Simulation summary

r2SCAN-L run on monoclinic MgBeSi2As2P2 in C2, #5 finished: mean electron effective mass = 0.39 m_e
r2SCAN-L run on tetragonal CaPd2Au4 in I4/mmm, #139 finished: computed band gap = 0.00 eV
HSE run on Fr4Na3AgS4 in C2/m (remark: doubtful: it includes the strain energy of another functional's geometry) finished: energy of mixing from FrAgS and FrNaS in the Cmcm structure = -2.151 meV/atom
r2SCAN+D3(BJ) run on hexagonal NbS2 in P-6m2, #187, arsenic dopant on a sulfur site (As_S) (site 3 of 4), 1 in 24 finished: substitution energy = 2.09 eV
GGA-PBEsol run on orthorhombic NbMoPt4 in Pmmm, #47 finished: volume = 15.2 Å³/atom
r2SCAN+rVV10 run on Cr2GaC MAX phase, mercury dopant on a gallium site (Hg_Ga), 1 in 8 (remark: doubtful: the cells may be in different spin or electronic states, so their differences needn't come from the stated change) finished: substitution energy = 0.11 eV
HSE run on monoclinic Rh2Ga5 in C2/c, #15 finished: density of states within about 0.4 eV of the Fermi level = 0.180 states/eV per atom
r2SCAN0 run on orthorhombic InSn2Br5 in Fmmm, #69, zinc dopant on an indium site (Zn_In), 1 in 4 (remark: doubtful) finished: net spin moment of the cell = 1 μB